Crystal	Space group	Functional	Heat of formation [eV per atom]
RhIr2Sn4	C2/m	DFT-r2SCAN	-0.3
MnAu5Zn4	P4/mmm	DFT-r2SCAN	-0.2
C9H10NO9Tb	P-1	r2SCAN+rVV10	-1.0
Pb2(IO3)(PO4)	P21/c	DFT-r2SCAN	-1.5
Li2CoFeO4	C2/c	r2SCAN+U	-1.7
lanthanum cobalt ruthenium silicide LaCoRuSi2	I-4m2	DFT-r2SCAN	-0.8
Li4AgGe	Cmcm	DFT-r2SCAN	-0.3
cesium copper palladium chloride Cs2CuPdCl6	I4/mmm	r2SCAN+U+rVV10	-1.4
K4La3CeS8	R-3m	r2SCAN+rVV10	-2.2
radium zinc iridium oxide Ra2ZnIrO6	Fm-3m	DFT-r2SCAN	-1.9
Cs4Au2BiAs	Amm2	r2SCAN+rVV10	-0.6
AuGa4Se7	Pmn21	r2SCAN+rVV10	-0.5
FrH (francium hydride)	Pm-3m	r2SCAN+rVV10	-0.2
sodium thulium yttrium sulfide Na3TmY2S6	C2/m	DFT-r2SCAN	-2.1
NaRh(CO3)2	R-3	DFT-r2SCAN	-1.5
FrGaO2	Ima2	DFT-r2SCAN	-1.9